Simulation summary

| Formula | System | Theory | Result |
|---|---|---|---|
| gallium nitride | beryllium–sulfur complex (Be_Ga–S_N), charge 0, Cs symmetry, local vibrational mode: the highest of 5, in a phonon gap | r2SCAN | fraction of the mode's kinetic energy localized on the defect's Be atom 0.29; fractional contribution to the mode's kinetic energy from the larger contributor of 2 nitrogen atoms 1.75 Å from the defect's beryllium 0.24; KE(N)/KE(mode) for N at 1.75 Å from defect Be (lower ratio of 2 such atoms) 0.23; fractional contribution to the kinetic energy of the mode from one sulfur atom located 2.14 Å from the defect beryllium 0.03; fractional contribution to the kinetic energy of the mode from one nitrogen atom located 1.76 Å from the defect beryllium 0.02; inclination to the c axis of the motion of the beryllium atom in the defect 90 deg |
| gallium arsenide | carbon–silicon complex (C_As–Si_Ga), charge 0, C3v symmetry, local vibrational mode: the highest of 4, shared by the defect's C and Si | r2SCAN | fraction of the mode's kinetic energy localized on the defect's C atom 0.82; fraction of the mode's kinetic energy localized on the defect's Si atom 0.17; angular deviation from ⟨111⟩ of the motion of the carbon atom in the defect 0 deg |